Task: estimate the MACE-MPA-0 (machine-learned potential) result for hexagonal MgSc2C2 [P-6m2, No. 187].
Answer: minimum optical phonon frequency ω_min at the Γ point (imaginary modes negative) -39.50 cm^-1

Task: estimate the EAM (force field) result for L10 PdNi.
Answer: minimum optical phonon frequency ω_min at the Γ point (imaginary modes negative) 167.2 cm^-1

Q: What does LDA give for tetragonal nickelous oxide [P4_2/mmc, No. 131] (+1% uniaxial deformation along [100])?
A: The minimum optical phonon frequency ω_min at the Γ point (imaginary modes negative) is 223.5 cm^-1.

Q: What does PBEsol+D3(BJ) give for zinc-blende GaP [F-43m] (-1% biaxial strain in the (001) plane)?
A: The minimum optical phonon frequency ω_min at the Γ point (imaginary modes negative) is 380.5 cm^-1.

Task: estimate the PBE result for layered hexagonal aluminium nitride (+1.5% biaxial strain in (10-10), no Poisson relaxation).
Answer: minimum optical phonon frequency ω_min at the Γ point (imaginary modes negative) 95.56 cm^-1, ε_∞ (isotropic average) 4.757 and mean long-wavelength refractive index 2.181
Experiment gives unstrained AlN (P63mc) an electronic permittivity of 4.6. Experiment gives unstrained AlN (phase not stated) a refractive index of 2.2 (single crystal, approximate, nearly constant over 400-600 nm).

Task: estimate the r²SCAN result for monoclinic MgH2SeO5 [C2/c, No. 15] (using the MgH2SO5 cell parameters).
Answer: minimum optical phonon frequency ω_min at the Γ point (imaginary modes negative) 42.76 cm^-1

Task: estimate the MACE-MPA-0 (machine-learned potential) result for monoclinic Sr2SO5 [C2/m, No. 12].
Answer: minimum optical phonon frequency ω_min at the Γ point (imaginary modes negative) -68.72 cm^-1

Task: estimate the PBE result for InGaAl2O6 [R3].
Answer: minimum optical phonon frequency ω_min at the Γ point (imaginary modes negative) 149.1 cm^-1

Task: estimate the PBE result for CsCl-type CoGa (-1.6% uniaxial deformation along [111]).
Answer: minimum optical phonon frequency ω_min at the Γ point (imaginary modes negative) 225.3 cm^-1

Q: What does PBEsol give for Cd2ZnTe3 [Imm2]?
A: The minimum optical phonon frequency ω_min at the Γ point (imaginary modes negative) is 36.21 cm^-1.

Task: estimate the SevenNet-l3i5 (machine-learned potential) result for HfZr2TiSe8 [Amm2].
Answer: minimum optical phonon frequency ω_min at the Γ point (imaginary modes negative) 27.91 cm^-1

Task: estimate the PBEsol result for tetragonal SrZn2Ag [P4/mmm, No. 123].
Answer: minimum optical phonon frequency ω_min at the Γ point (imaginary modes negative) 87.89 cm^-1

Q: What does SevenNet-0 (machine-learned potential) give for CoPt2PdSi4 [Pm]?
A: The minimum optical phonon frequency ω_min at the Γ point (imaginary modes negative) is 61.01 cm^-1.

Q: What does PBEsol give for w-BN [P63mc]?
A: The minimum optical phonon frequency ω_min at the Γ point (imaginary modes negative) is 469.5 cm^-1.

Task: estimate the LDA result for GaAlNP [P3m1] (+1% biaxial strain in the (0001) plane).
Answer: minimum optical phonon frequency ω_min at the Γ point (imaginary modes negative) 115.8 cm^-1

Q: What does SevenNet-l3i5 (machine-learned potential) give for orthorhombic ordered Sn0.5Ge0.5O2 [Cmmm, No. 65] (at p = 7.5 GPa)?
A: The minimum optical phonon frequency ω_min at the Γ point (imaginary modes negative) is 94.14 cm^-1.

Task: estimate the PBE+D3(BJ) result for monoclinic ordered MoSe1.75Te0.25 [Pm, No. 6].
Answer: minimum optical phonon frequency ω_min at the Γ point (imaginary modes negative) 30.36 cm^-1

Task: estimate the rigid-ion Morse (force field) result for rutile germanium(IV) oxide [P4_2/mnm, No. 136] (+1.5% uniaxial deformation along [110]).
Answer: minimum optical phonon frequency ω_min at the Γ point (imaginary modes negative) 218.1 cm^-1

Task: estimate the PBE result for rhombohedral BaHgSe2 [R-3m, No. 166].
Answer: minimum optical phonon frequency ω_min at the Γ point (imaginary modes negative) 49.12 cm^-1

Task: estimate the PBE+D3(BJ) result for W2S3Te [Pmc21] (-1.2% uniaxial strain along [100]).
Answer: minimum optical phonon frequency ω_min at the Γ point (imaginary modes negative) 27.63 cm^-1, ε_∞ (isotropic average) 13.00 and mean long-wavelength refractive index 3.606

Task: estimate the PET-OMat-S (machine-learned potential) result for Nb3Pt3SnGeSi2 [Pm] (remark: doubtful: it relaxed to a cell whose proportions differ from the given one's by over 8%).
Answer: minimum optical phonon frequency ω_min at the Γ point (imaginary modes negative) 68.31 cm^-1

Q: What does PBEsol give for tetragonal ordered MgS0.5Se0.5 [P-4m2, No. 115] (-1% uniaxial deformation along [110])?
A: The minimum optical phonon frequency ω_min at the Γ point (imaginary modes negative) is 95.31 cm^-1, the ε_∞ (isotropic average) is 4.437 and the mean long-wavelength refractive index is 2.106.

Task: estimate the rVV10 result for trigonal ZrSnTe4 [P-3m1, No. 164].
Answer: minimum optical phonon frequency ω_min at the Γ point (imaginary modes negative) 18.73 cm^-1

Q: What does SevenNet-l3i5 (machine-learned potential) give for rhombohedral Li2CaMn3O8 [R-3m, No. 166]?
A: The minimum optical phonon frequency ω_min at the Γ point (imaginary modes negative) is 70.47 cm^-1.

Task: estimate the PBE result for rock-salt ScS [Fm-3m] (+4.5% biaxial strain in the (111) plane, other dimensions held).
Answer: minimum optical phonon frequency ω_min at the Γ point (imaginary modes negative) 247.6 cm^-1

Task: estimate the r²SCAN result for CoNiTe2 [P-3m1].
Answer: minimum optical phonon frequency ω_min at the Γ point (imaginary modes negative) 86.23 cm^-1

Task: estimate the LDA result for hexagonal tungsten(IV) sulfide [P6_3/mmc, No. 194] (+2% uniaxial deformation along [11-20]).
Answer: minimum optical phonon frequency ω_min at the Γ point (imaginary modes negative) 27.48 cm^-1

Task: estimate the PBEsol result for tetragonal lithium aluminum nitride [I4_1/amd, No. 141].
Answer: minimum optical phonon frequency ω_min at the Γ point (imaginary modes negative) -251.6 cm^-1

Task: estimate the PBE result for orthorhombic Na3BiO4 [Cmmm, No. 65] (remark: doubtful: the result may have an error that comes from the set-up or the analysis).
Answer: minimum optical phonon frequency ω_min at the Γ point (imaginary modes negative) -278.4 cm^-1

Task: estimate the PET-MAD-S 1.6 (machine-learned potential) result for hexagonal zirconium(III) nitride [P6_3/mmc, No. 194] (-0.5% isotropic strain within the (11-20) plane).
Answer: minimum optical phonon frequency ω_min at the Γ point (imaginary modes negative) 171.1 cm^-1

Task: estimate the SevenNet-0 (machine-learned potential) result for cubic MgTaO3 [Pm-3m, No. 221].
Answer: minimum optical phonon frequency ω_min at the Γ point (imaginary modes negative) -213.3 cm^-1

Task: estimate the PBE result for 2H-zinc monosulfide.
Answer: minimum optical phonon frequency ω_min at the Γ point (imaginary modes negative) 66.06 cm^-1 and ε_∞ (isotropic average) 5.845
Experimentally, ZnS (phase not stated) has an electronic permittivity of 5.1.